Within HSEsol, an Ag_Pd center in GaPd2RhSc4 [R-3m] (1 of 8 replaced) is found to have a density of states within about 0.4 eV of the Fermi level of 0.430 states/eV per atom.
Within r²SCAN, TaWNb2Si4P4 [I4mm] is found to have a density of states within about 0.4 eV of the Fermi level of 0.215 states/eV per atom and an energy of mixing from TaNbSi2P2 and WNbSi2P2 in the P4mm structure of -7.029 meV/atom.
Lu substituting for Y in Y2CuO4 [Cmce] (1 in 8) was studied in HSE06, where its density of states within about 0.4 eV of the Fermi level equals 0.107 states/eV per atom.
A neutral C interstitial in MgNi [P63/mmc] (36-atom cell) was studied in HISS, where its density of states within about 0.4 eV of the Fermi level equals 0.358 states/eV per atom.